compound & case & method & remark & result \\
\hline
the reaction CH2N* → CH2* + N* on Si-terminated C54-TiSi2(111) & - & harmonic transition-state theory on optB88-vdW//rev-vdW-DF2 & the same calculation in rev-vdW-DF2 missed its lab check on barriers & log10(k$_{f}$/s⁻¹) at 200 °C 6.0; log10(k$_{f}$/s⁻¹) at 300 °C 7.2; log10(k$_{f}$/s⁻¹) at 400 °C 8.1; log10 of the site-normalized backward rate constant in s⁻¹ at unit coverages, 300 °C 0.4 \\
gas-phase dissociative ionization e⁻ + NiH(acac) → NiH + acac⁺ (rearranged) + 2 e⁻ & acac: acetylacetonato & PBE0-D3(BJ)//ωB97X-D3(BJ) & not checked against measurements & thermochemical threshold E$_{th}$(0 K) 11.92 eV \\
gas-phase reaction SiBr4 + H2S → SiBr3(SH) + HBr & - & transition-state theory on ωB97M(2)//PBE0-D3(BJ) & not checked against measurements; the barrier from the reactants' complex may be much higher & common logarithm of the pseudo-unimolecular rate constant in s⁻¹ at 200 °C with the co-reactant at 100 Pa -14.1; common logarithm of the pseudo-unimolecular rate constant in s⁻¹ at 300 °C with the co-reactant at 100 Pa -11.1; common logarithm of the pseudo-unimolecular rate constant in s⁻¹ at 400 °C with the co-reactant at 100 Pa -8.9 \\
polar Pca2₁ phase of Hf$_{0.5}$Zr$_{0.5}$O$_{2}$ with 6.25 cat.% Si & (111) film at -1% biaxial strain, one quasi-random Hf15Zr15Si2O64 cell, uniform polarization reversal with the polar and spacer layers swapping roles & DFT-r2SCAN & not checked against measurements & reaction energy of polarization switching, E$_{final}$ − E$_{initial}$, without dopant rearrangement -3.7 meV per formula unit; P$_{sp}$ (half the switching charge along c) 38.5 μC cm⁻² \\